Crystal  System  Functional  Remark  Result
GaN(0001) with Ga on-top site coverages θ(NH2) = 0.75 and θ(NH3) = 0.25  band of the torsion of NH2 bonded to Ga (the highest in wavenumber of 4 such; one mode per cell), 1.0 nm² supercell  PBEsol  not checked against measurements; the slab has an unscreened polarization field; rough, from few k-points  in-plane IR intensity per cell (x + y) 0.0 km/mol
am-In2O3  O atom (bonded to 4 In at 2.09 to 2.23 Å), quenched structure 3, no defects  LAK on r2SCAN geometries  such values missed their lab check; a learned potential made the glass  oxygen-17 quadrupolar coupling C_Q -1.59 MHz
exchange reaction MoF6(g) + Zn(C2H5)2(g) → Mo(C2H5)F5(g) + Zn(C2H5)F(g)  -  ωB97X-D3(BJ)  -  length of the reacting Mo–F bond in the first reactant 1.82 Å; MBO of the reacting Mo–F bond in reactant 1 0.97; net charge on the Mo atom in reactant 1 by Hirshfeld partitioning 1.15 e; Zn–C bond length (reacting bond, second reactant) 1.96 Å; Mayer bond order of the reacting Zn-C bond in the second reactant 0.97; net atomic charge of Zn in the second reactant from Hirshfeld analysis 0.48 e
polar o-Hf0.5Zr0.5O2 with 6.25% of the cations replaced by Sc and 1.56% of the O sites left vacant as compensation  film orientation (001), -1% biaxial strain, Hf15Zr15Sc2O63 simulation cell, one quasi-random structure  r2SCAN+rVV10  -  mass per unit volume 8.075 g/cc; effective phonon frequency of the polar modes 318 cm-1